Computed values

With r²SCAN+SOC, we obtain for a neutral Al-on-As antisite defect (AlAs) (site 2 of 2) in Al<sub>2</sub>AsSb in Pmm2, orthorhombic (48-atom cell, from the pure elements) (remark: doubtful: it includes the strain energy of another functional's geometry) a defect formation energy of 3.62 eV.
Calculations on the (11-20) surface of KRuTeO<sub>6</sub> in P312, trigonal (10.4 Å film) with PBEsol (remark: not the ground state; doubtful: the run may have ended in a false, metastable or unconverged electronic or spin state) yield a density of states within about 0.2 eV of the Fermi level of 0.802 states/eV per atom.
With HSE06, we obtain for the (001) surface of Ca<sub>2</sub>LaSbO<sub>6</sub> in P2<sub>1</sub>/c, monoclinic (12.3 Å film) a mean distance to the nearest neighbour of 2.078 Å, a distance between the film's outermost nuclei of 11.83 Å and a shortest distance between two atoms of 1.925 Å.
Calculations on a substitutional F impurity at the O site (F<sub>O</sub>) (4-fold site) in SrNi<sub>2</sub>V<sub>2</sub>O<sub>8</sub> in R-3, rhombohedral (1 in 32) with r²SCAN+rVV10 yield a net spin moment of the cell of 1 μB and a largest spin moment on one atom of 1.618 μB.
Calculations on a sheet of Ca2CdI6 in C2/m (1 layer) with LDA yield an ionization energy of 6.78 eV.
With MS-B86bl, we obtain for the (11-20) surface of La<sub>2</sub>PdNiSb<sub>2</sub> in P-6m2, hexagonal (9.0 Å film) an electron affinity of 3.40 eV.
With LDA, we obtain for the (010) surface of SrZrPdTe<sub>3</sub> in P2<sub>1</sub>/m, monoclinic (4.1 Å film) (remark: doubtful: it includes the strain energy of another functional's geometry) a surface energy of 0.59 J/m2.
With r²SCAN, we obtain for the (101) surface of SrMnSb<sub>2</sub> in P4/nmm, tetragonal (8.1 Å film) (remark: not the ground state) a calculated band gap of 0.00 eV.